ωB97M-V//ωB97X-D3(BJ) run on gas-phase addition Mo((CH3)3CN)2Cl2 + BCl3 → Mo(BCl2NC(CH3)3)((CH3)3CN)Cl3 (remark: not checked against measurements) finished: Δ_rH(298 K) = -63.9 kJ mol⁻¹, ΔG_r at 1 bar and 100 °C = 7.0 kJ mol⁻¹, ΔG_r at 1 bar and 200 °C = 26.5 kJ mol⁻¹, ΔG_r at 1 bar and 300 °C = 45.8 kJ mol⁻¹, ΔG_r at 1 bar and 400 °C = 65.1 kJ mol⁻¹
PBE0-D3(BJ)//ωB97X-D3(BJ) run on gas-phase formation of WO(SiHCl2)F3 and HF from WOF4 and SiH2Cl2 by silylation (remark: not checked against measurements) finished: Δ_rH(298 K) = 118.9 kJ mol⁻¹
PBE0-D3(BJ)//ωB97X-D3(BJ) run on the gas-phase insertion Ta(CH3)3Cl2 + SiF2 → Ta(SiF2CH3)(CH3)2Cl2 (remark: the same calculation in ωB97M-V missed its lab check on transition metals' reaction enthalpies) finished: Δ_rH(298 K) = -160.0 kJ mol⁻¹
PBE0-D3(BJ)//ωB97X-D3(BJ) run on gas-phase protolysis TaH3Cp2 + CH3C(O)OH → TaH2(CH3C(O)O)Cp2 + H2 (remark: the same calculation in ωB97M-V missed its lab check on transition metals' reaction enthalpies) finished: Δ_rH(298 K) = -36.2 kJ mol⁻¹
r2SCAN-D4//ωB97X-D3(BJ) run on gas-phase formation of Mo(SiH3)I3 and SiH3I from MoI4 and Si2H6 by silylation (remark: not checked against measurements) finished: Δ_rH(298 K) = 35.3 kJ mol⁻¹
PBE0-D3(BJ)//ωB97X-D3(BJ) run on the gas-phase ligand exchange Zr(CH3)2Cl2 + Al(CH3)3 → Zr(CH3)3Cl + Al(CH3)2Cl (remark: not checked against measurements) finished: Δ_rH(298 K) = 36.0 kJ mol⁻¹
r2SCAN-D4//ωB97X-D3(BJ) run on Sc(N(CH3)2)3 + Si2H6 → ScH(N(CH3)2)2 + CH3N(CH3)SiH2SiH3 (gas phase) (remark: not checked against measurements) finished: Δ_rH(298 K) = 64.9 kJ mol⁻¹
ωB97M-V//ωB97X-D3(BJ) run on gas-phase formation of In(SiCl3)F2 and HF from InF3 and SiHCl3 by silylation (remark: not checked against measurements) finished: Δ_rH(298 K) = 0.1 kJ mol⁻¹, ΔG_r at 1 bar and 100 °C = 4.8 kJ mol⁻¹, ΔG_r at 1 bar and 200 °C = 7.0 kJ mol⁻¹, ΔG_r at 1 bar and 300 °C = 9.2 kJ mol⁻¹, ΔG_r at 1 bar and 400 °C = 11.4 kJ mol⁻¹